Relaxed structures from a DFT study of Au on Al's site at the Al core of the 90° Shockley partial in AlSb (F-43m)

They can include metastable forms and reference structures, such as a clean host or a free molecule. Learned potentials proposed many of the starting structures, and made any amorphous part.

Carriers that the clean core traps (288 Al and 288 Sb atoms, charge -2), relaxed in r2SCAN:
576
Lattice="21.3824 -21.4636 0.0156 23.9224 21.4636 -0.0279 0 0 17.4789" pbc="T T T"
Sb 22.249 -18.342 0.025
Al 24.746 -17.443 0.025
Sb 24.631 -14.768 0.016
Sb 17.089 -14.727 0.018
Al 19.612 -13.841 0.02
Al 27.118 -13.835 0.007
Sb 11.962 -11.168 0.025
Sb 19.568 -11.159 0.016
Sb 27.072 -11.178 0.003
Al 22.094 -10.274 0.012
Sb 22.122 -7.596 0.012
Al 32.084 -6.846 0.009
Al 9.367 -6.672 0.024
Al 17.092 -6.683 0.006
Al 24.646 -6.699 0.007
Sb 32.096 -4.216 -0.003
Sb 39.427 -4.055 0.025
Sb 9.273 -3.992 0.028
Sb 17.221 -4.007 0.001
Sb 24.771 -4.021 0.005
Al 4.169 -3.126 0.023
Al 19.789 -3.119 0.007
Al 27.302 -3.115 -0.003
Sb 20.169 -0.458 0.005
Sb 41.594 -0.447 -0.007
Al 1.237 0.45 0.036
Al 22.703 0.459 0.001
Sb 30.763 3.045 -0.011
Sb 23.041 3.127 0.003
Sb 38.613 3.141 0.01
Sb 15.641 3.266 -0.003
Al 25.589 4.025 0.008
Al 18.132 4.091 0.006
Al 41.131 4.054 -0.005
Sb 33.359 6.604 0.036
Sb 18.204 6.747 0.006
Sb 25.7 6.705 0.005
Al 20.705 7.628 0.001
Al 28.245 7.578 0.013
Al 35.887 7.583 0.009
Sb 13.21 10.261 -0.014
Sb 20.721 10.297 0.004
Sb 28.272 10.265 0.006
Al 15.714 11.135 0.012
Al 23.228 11.192 -0.001
Al 30.806 11.159 0.017
Sb 15.677 13.791 0.038
Sb 30.771 13.849 0.003
Sb 23.18 13.868 -0.002
Al 18.151 14.736 0.006
Al 25.693 14.758 -0.004
Sb 25.576 17.434 -0.01
Al 20.515 18.339 -0.003
Al 34.538 -3.235 0.123
Sb 3.788 -0.457 0.103
Al 8.662 0.429 0.071
Al 33.393 3.877 0.073
Sb 34.134 -0.622 0.348
Al 15.092 0.68 0.324
Al 12.73 0.667 1.41
Sb 13.317 -3.89 2.026
Al 13.257 -6.595 2.124
Al 26.508 0.445 2.141
Sb 11.945 3.176 2.064
Al 7.072 4.076 2.149
Al 9.481 7.637 2.124
Sb 18.492 -18.313 2.211
Al 21.003 -17.421 2.212
Sb 20.878 -14.746 2.204
Sb 28.371 -14.726 2.176
Al 23.389 -13.858 2.2
Al 15.808 -13.831 2.208
Sb 23.34 -11.184 2.195
Sb 30.83 -11.177 2.168
Sb 15.774 -11.14 2.197
Al 18.31 -10.252 2.204
Al 25.847 -10.285 2.194
Al 33.348 -10.342 2.187
Al 10.696 -10.236 2.216
Sb 33.326 -7.699 2.195
Sb 18.338 -7.568 2.208
Sb 25.864 -7.617 2.191
Sb 10.704 -7.521 2.206
Al 35.813 -6.799 2.239
Al 20.881 -6.688 2.2
Al 28.376 -6.743 2.182
Sb 28.457 -4.078 2.181
Sb 5.489 -4.002 2.216
Sb 21.012 -4.01 2.205
Al 30.973 -3.235 2.182
Al 15.963 -3.063 2.165
Al 23.56 -3.106 2.192
Al 38.19 -3.149 2.215
Sb 31.458 -0.618 2.165
Sb 37.924 -0.473 2.189
Sb 23.927 -0.442 2.185
Al 19.038 0.45 2.22
Al 42.808 0.482 2.174
Sb 4.612 3.114 2.193
Sb 19.303 3.125 2.19
Sb 26.868 3.115 2.175
Al 21.816 4.032 2.19
Al 29.469 3.952 2.182
Al 37.298 4.023 2.206
Al 14.39 4.156 2.152
Sb 21.93 6.71 2.186
Sb 29.528 6.655 2.184
Sb 37.205 6.711 2.19
Sb 14.456 6.797 2.184
Al 32.087 7.53 2.22
Al 16.965 7.624 2.19
Al 24.449 7.611 2.186
Sb 32.1 10.248 2.198
Sb 16.968 10.281 2.198
Sb 24.483 10.292 2.186
Al 19.463 11.182 2.187
Al 27.008 11.185 2.186
Sb 19.415 13.85 2.186
Sb 26.976 13.87 2.185
Al 21.909 14.754 2.182
Al 29.502 14.777 2.189
Sb 21.788 17.427 2.175
Al 24.28 18.33 2.174
Sb 23.944 21.004 2.181
Sb 35.76 -4.15 2.282
Al 8.014 -3.044 2.251
Sb 16.545 -0.444 2.257
Al 5.107 0.457 2.264
Sb 34.79 3.033 2.251
Sb 7.708 -0.37 2.422
Al 35.387 0.385 2.406
Sb 12.769 -0.403 3.941
Sb 14.502 -7.513 4.347
Al 12.158 -3 4.27
Sb 27.691 -0.468 4.335
Al 39.13 0.487 4.334
Sb 15.558 3.115 4.315
Al 10.743 4.121 4.274
Sb 10.728 6.776 4.297
Sb 22.26 -18.334 4.399
Al 24.76 -17.434 4.396
Sb 24.637 -14.762 4.386
Sb 17.096 -14.731 4.391
Al 27.135 -13.862 4.376
Al 19.618 -13.844 4.392
Sb 11.963 -11.181 4.396
Sb 19.575 -11.165 4.384
Sb 27.082 -11.196 4.375
Al 22.099 -10.278 4.381
Al 29.586 -10.313 4.359
Al 14.488 -10.223 4.374
Sb 29.578 -7.662 4.369
Sb 22.13 -7.601 4.378
Al 32.091 -6.836 4.38
Al 17.066 -6.651 4.39
Al 24.651 -6.697 4.376
Al 9.447 -6.546 4.396
Sb 32.096 -4.208 4.38
Sb 39.46 -4.059 4.381
Sb 17.161 -3.963 4.399
Sb 24.78 -4.024 4.371
Sb 9.476 -3.813 4.401
Al 4.14 -3.136 4.39
Al 19.752 -3.1 4.384
Al 27.309 -3.125 4.372
Sb 3.781 -0.463 4.388
Sb 41.653 -0.441 4.376
Al 15.27 0.429 4.415
Al 30.274 0.364 4.373
Al 1.255 0.46 4.377
Al 22.699 0.459 4.388
Sb 30.738 3.036 4.371
Sb 23.054 3.128 4.368
Sb 38.622 3.141 4.388
Sb 8.248 3.256 4.366
Al 33.388 3.821 4.427
Al 18.06 4.016 4.365
Al 25.603 4.024 4.356
Al 41.138 4.053 4.376
Sb 33.363 6.565 4.401
Sb 18.172 6.692 4.371
Sb 25.714 6.71 4.362
Al 13.222 7.649 4.366
Al 20.679 7.595 4.368
Al 28.258 7.596 4.357
Al 35.885 7.568 4.377
Sb 13.211 10.295 4.371
Sb 20.707 10.269 4.367
Sb 28.296 10.292 4.363
Al 15.72 11.151 4.383
Al 23.214 11.175 4.369
Al 30.835 11.207 4.371
Sb 15.689 13.804 4.4
Sb 23.169 13.852 4.367
Sb 30.837 13.918 4.367
Al 18.167 14.736 4.373
Al 25.68 14.745 4.367
Sb 25.556 17.421 4.362
Al 20.543 18.342 4.365
Al 34.544 -3.242 4.468
Sb 20.141 -0.439 4.456
Sb 34.248 -0.609 4.604
Al 8.824 0.664 4.707
Al 11.184 0.654 5.79
Sb 11.92 3.167 6.439
Sb 30.835 -11.179 6.541
Sb 13.305 -3.887 6.545
Al 30.969 -3.155 6.535
Sb 31.536 -0.573 6.486
Sb 23.928 -0.455 6.55
Sb 37.963 -0.48 6.494
Al 26.464 0.462 6.509
Sb 26.849 3.127 6.54
Al 14.413 4.041 6.513
Al 21.803 4.018 6.547
Al 29.433 3.997 6.52
Sb 14.443 6.709 6.531
Sb 29.512 6.687 6.544
Al 9.488 7.627 6.497
Al 24.447 7.597 6.546
Al 27.004 11.167 6.549
Sb 19.423 13.825 6.547
Sb 26.963 13.849 6.549
Al 29.487 14.75 6.546
Sb 18.49 -18.321 6.595
Al 21.003 -17.426 6.59
Sb 20.878 -14.749 6.58
Sb 28.369 -14.719 6.577
Al 23.39 -13.859 6.574
Al 15.796 -13.845 6.57
Sb 15.768 -11.153 6.554
Sb 23.34 -11.183 6.569
Al 18.306 -10.268 6.565
Al 25.849 -10.281 6.557
Al 33.343 -10.317 6.568
Al 10.694 -10.24 6.576
Sb 33.332 -7.672 6.573
Sb 18.341 -7.587 6.558
Sb 25.867 -7.613 6.561
Sb 10.701 -7.526 6.577
Al 35.828 -6.8 6.604
Al 20.881 -6.701 6.56
Al 28.381 -6.731 6.554
Al 13.251 -6.596 6.552
Sb 35.788 -4.151 6.631
Sb 28.472 -4.07 6.561
Sb 5.461 -4.036 6.566
Sb 21.012 -4.026 6.553
Al 38.218 -3.158 6.56
Al 7.974 -3.068 6.567
Al 23.557 -3.117 6.551
Al 15.918 -3.032 6.606
Al 4.889 0.446 6.621
Al 18.825 0.458 6.624
Al 42.858 0.478 6.558
Sb 4.606 3.124 6.571
Sb 19.276 3.117 6.555
Al 37.28 3.993 6.582
Al 7.075 4.084 6.578
Sb 21.924 6.7 6.552
Sb 37.194 6.688 6.562
Al 32.072 7.548 6.554
Al 16.944 7.597 6.553
Sb 16.96 10.261 6.564
Sb 24.478 10.278 6.551
Sb 32.094 10.261 6.554
Al 19.462 11.158 6.552
Al 21.914 14.749 6.555
Sb 21.799 17.424 6.551
Al 24.292 18.333 6.556
Sb 24.012 21.015 6.566
Sb 7.377 -0.447 6.665
Sb 34.754 3.016 6.654
Sb 16.214 -0.361 6.774
Al 35.422 0.382 6.771
Sb 11.15 -0.431 8.304
Al 11.788 -3.03 8.632
Al 30.199 0.419 8.563
Al 10.756 4.103 8.636
Al 27.129 -13.818 8.749
Sb 27.091 -11.156 8.744
Al 14.49 -10.265 8.742
Al 29.602 -10.283 8.725
Sb 14.531 -7.57 8.713
Sb 29.613 -7.621 8.736
Al 17.085 -6.69 8.745
Al 24.639 -6.703 8.744
Sb 32.16 -4.091 8.734
Sb 39.459 -4.11 8.727
Sb 17.216 -4.012 8.739
Sb 24.756 -4.027 8.745
Al 19.782 -3.122 8.742
Al 27.281 -3.118 8.725
Sb 20.162 -0.461 8.735
Sb 27.634 -0.454 8.7
Sb 41.65 -0.462 8.733
Al 39.13 0.438 8.669
Al 22.693 0.461 8.718
Sb 8.313 3.118 8.73
Sb 23.04 3.127 8.734
Sb 30.674 3.077 8.711
Sb 15.645 3.263 8.733
Al 25.588 4.024 8.724
Al 18.135 4.092 8.742
Sb 33.328 6.615 8.749
Sb 18.205 6.749 8.741
Sb 25.699 6.704 8.735
Sb 10.72 6.756 8.678
Al 13.226 7.605 8.713
Al 20.708 7.627 8.739
Al 28.243 7.58 8.734
Al 35.866 7.563 8.74
Sb 13.215 10.254 8.718
Sb 20.721 10.297 8.743
Sb 28.269 10.266 8.739
Al 23.23 11.187 8.74
Al 30.805 11.155 8.742
Sb 30.769 13.846 8.737
Sb 23.181 13.862 8.743
Al 18.171 14.695 8.732
Al 25.695 14.752 8.74
Sb 25.577 17.429 8.742
Al 20.533 18.321 8.737
Sb 22.261 -18.339 8.777
Al 24.756 -17.435 8.771
Sb 24.642 -14.757 8.759
Sb 17.073 -14.743 8.762
Al 19.601 -13.85 8.763
Sb 11.954 -11.184 8.764
Sb 19.561 -11.169 8.756
Al 22.087 -10.279 8.752
Sb 22.115 -7.602 8.752
Al 32.124 -6.754 8.751
Al 9.365 -6.671 8.763
Sb 9.271 -3.992 8.767
Al 4.17 -3.129 8.771
Al 8.661 0.429 8.813
Al 1.258 0.453 8.817
Sb 38.594 3.09 8.765
Al 33.294 3.897 8.77
Al 41.112 4.04 8.752
Al 15.716 11.137 8.751
Sb 15.681 13.794 8.777
Al 34.676 -3.288 8.882
Sb 3.801 -0.46 8.864
Al 15.096 0.677 9.061
Sb 35.179 -0.673 9.311
Al 12.734 0.664 10.146
Sb 37.789 -0.642 10.704
Sb 13.317 -3.891 10.765
Sb 31.241 -0.496 10.814
Sb 11.948 3.173 10.801
Sb 20.874 -14.749 10.944
Sb 28.372 -14.728 10.915
Al 15.748 -13.893 10.944
Al 23.387 -13.857 10.939
Sb 15.744 -11.187 10.935
Sb 23.341 -11.182 10.933
Sb 30.827 -11.183 10.905
Al 33.347 -10.361 10.915
Al 18.284 -10.281 10.942
Al 25.85 -10.277 10.931
Sb 33.328 -7.72 10.914
Sb 18.32 -7.591 10.947
Sb 25.871 -7.607 10.927
Sb 10.703 -7.522 10.943
Al 20.863 -6.703 10.937
Al 28.384 -6.72 10.915
Al 13.255 -6.597 10.862
Sb 20.99 -4.023 10.943
Sb 28.472 -4.047 10.909
Al 38.225 -3.275 10.925
Al 30.987 -3.175 10.913
Al 15.963 -3.064 10.904
Al 23.533 -3.115 10.926
Sb 23.857 -0.446 10.928
Al 26.405 0.467 10.881
Al 42.767 0.467 10.947
Sb 4.619 3.112 10.936
Sb 19.307 3.125 10.927
Sb 26.832 3.126 10.917
Al 37.17 3.88 10.932
Al 21.821 4.031 10.929
Al 29.42 3.983 10.916
Al 7.076 4.075 10.889
Al 14.394 4.151 10.89
Sb 37.13 6.606 10.922
Sb 21.933 6.709 10.927
Sb 29.508 6.676 10.925
Sb 14.459 6.791 10.92
Al 32.066 7.546 10.945
Al 9.481 7.631 10.861
Al 16.968 7.621 10.928
Al 24.454 7.606 10.926
Sb 16.969 10.278 10.937
Sb 24.484 10.287 10.927
Sb 32.092 10.258 10.931
Al 19.465 11.177 10.932
Al 27.011 11.178 10.928
Sb 19.412 13.845 10.937
Sb 26.977 13.862 10.928
Al 21.908 14.747 10.929
Al 29.504 14.77 10.93
Sb 21.781 17.42 10.929
Al 24.274 18.326 10.924
Sb 23.916 20.999 10.944
Sb 18.491 -18.324 10.955
Al 21.002 -17.423 10.956
Al 10.692 -10.238 10.951
Al 35.82 -6.859 11.009
Sb 5.491 -4.008 10.96
Al 8.016 -3.046 10.993
Sb 16.549 -0.445 10.996
Al 19.044 0.45 10.958
Al 5.116 0.456 11.018
Sb 34.522 3.017 11.011
Sb 35.773 -4.216 11.093
Sb 7.714 -0.372 11.167
Al 33.718 0.433 11.23
Sb 12.775 -0.403 12.679
Al 12.161 -3 13.009
Al 30.088 0.42 13.008
Al 10.746 4.116 13.012
Sb 10.727 6.77 13.033
Sb 22.265 -18.338 13.135
Al 24.762 -17.436 13.134
Sb 17.063 -14.761 13.124
Sb 24.633 -14.765 13.123
Al 19.593 -13.864 13.125
Al 27.132 -13.869 13.114
Sb 11.957 -11.187 13.13
Sb 19.56 -11.183 13.12
Sb 27.074 -11.204 13.111
Al 22.086 -10.289 13.117
Al 29.578 -10.33 13.095
Al 14.482 -10.23 13.11
Sb 29.56 -7.679 13.1
Sb 22.118 -7.612 13.114
Sb 14.499 -7.519 13.084
Al 32.081 -6.897 13.097
Al 17.062 -6.656 13.129
Al 24.638 -6.705 13.108
Al 9.449 -6.548 13.135
Sb 32.063 -4.268 13.076
Sb 17.157 -3.967 13.139
Sb 24.756 -4.031 13.104
Sb 9.48 -3.815 13.141
Al 4.14 -3.14 13.132
Al 19.747 -3.103 13.127
Al 27.278 -3.131 13.091
Sb 3.773 -0.468 13.132
Sb 27.564 -0.459 13.081
Sb 41.437 -0.457 13.068
Al 38.814 0.428 13.059
Al 1.242 0.454 13.124
Sb 15.561 3.116 13.056
Sb 23.05 3.128 13.117
Sb 30.664 3.065 13.126
Sb 38.556 3.104 13.103
Sb 8.252 3.252 13.105
Al 18.064 4.014 13.105
Al 25.597 4.029 13.113
Al 41.098 4.02 13.096
Sb 18.174 6.689 13.11
Sb 25.713 6.713 13.111
Al 13.222 7.638 13.101
Al 20.68 7.595 13.112
Al 28.258 7.595 13.115
Al 35.87 7.56 13.112
Sb 13.21 10.281 13.102
Sb 20.705 10.271 13.115
Sb 28.297 10.29 13.112
Al 15.722 11.124 13.132
Al 23.214 11.172 13.113
Al 30.835 11.203 13.116
Sb 23.167 13.849 13.113
Sb 30.839 13.914 13.108
Al 18.157 14.723 13.129
Al 25.68 14.741 13.109
Sb 25.554 17.417 13.107
Al 20.509 18.342 13.105
Sb 39.432 -4.069 13.16
Sb 20.13 -0.441 13.204
Al 15.276 0.429 13.155
Al 22.683 0.461 13.15
Al 33.285 3.921 13.2
Sb 33.323 6.631 13.159
Sb 15.69 13.771 13.169
Al 34.489 -3.307 13.259
Al 8.833 0.662 13.448
Sb 33.961 -0.687 13.676
Al 11.191 0.654 14.531
Sb 31.358 -0.697 15.056
Sb 11.922 3.168 15.18
Al 9.485 7.616 15.234
Sb 18.475 -18.329 15.308
Al 20.991 -17.434 15.314
Sb 20.866 -14.757 15.312
Sb 28.366 -14.726 15.315
Al 23.38 -13.869 15.309
Al 15.798 -13.84 15.309
Sb 23.329 -11.193 15.304
Sb 30.828 -11.193 15.277
Sb 15.769 -11.149 15.29
Al 18.307 -10.267 15.304
Al 25.837 -10.296 15.293
Al 33.34 -10.342 15.301
Al 10.695 -10.24 15.315
Sb 33.317 -7.702 15.303
Sb 18.342 -7.586 15.296
Sb 25.848 -7.628 15.295
Sb 10.703 -7.526 15.315
Al 28.36 -6.763 15.287
Al 20.882 -6.701 15.299
Al 13.252 -6.595 15.29
Sb 28.416 -4.1 15.282
Sb 5.465 -4.038 15.305
Sb 21.013 -4.026 15.294
Sb 13.307 -3.887 15.284
Al 30.939 -3.329 15.263
Al 38.159 -3.155 15.333
Al 7.977 -3.069 15.306
Al 23.557 -3.118 15.296
Al 15.919 -3.031 15.347
Sb 23.925 -0.454 15.311
Sb 37.781 -0.484 15.336
Al 26.458 0.467 15.303
Al 42.74 0.459 15.253
Sb 4.607 3.121 15.308
Sb 19.275 3.116 15.299
Sb 26.844 3.13 15.304
Al 14.414 4.043 15.254
Al 21.802 4.018 15.296
Al 29.429 3.987 15.32
Al 37.277 4.017 15.313
Al 7.076 4.08 15.316
Sb 14.442 6.711 15.273
Sb 21.924 6.699 15.296
Sb 29.514 6.68 15.308
Sb 37.193 6.705 15.297
Al 16.947 7.588 15.295
Al 24.447 7.597 15.295
Al 32.067 7.562 15.341
Sb 16.964 10.249 15.312
Sb 24.479 10.278 15.295
Sb 32.092 10.27 15.31
Al 19.457 11.167 15.3
Al 27.005 11.166 15.295
Sb 19.413 13.839 15.308
Sb 26.965 13.848 15.291
Al 29.49 14.748 15.287
Al 21.905 14.757 15.294
Sb 21.78 17.435 15.29
Al 24.276 18.337 15.288
Sb 23.931 21.014 15.276
Al 35.806 -6.816 15.356
Sb 35.74 -4.165 15.416
Sb 7.382 -0.448 15.401
Al 4.895 0.444 15.353
Al 18.823 0.459 15.374
Sb 34.744 3.081 15.359
Sb 16.213 -0.36 15.518
Al 35.259 0.451 15.668
Sb 11.152 -0.431 17.043
Al 11.789 -3.03 17.372
Sb 27.765 -0.462 17.422
Al 30.402 0.362 17.426
Al 10.755 4.105 17.376
Sb 10.718 6.758 17.419
Al 14.5 -10.253 17.481
Al 29.582 -10.319 17.463
Sb 29.571 -7.668 17.473
Sb 14.536 -7.56 17.452
Al 39.063 0.477 17.464
Sb 8.312 3.119 17.47
Al 13.223 7.61 17.456
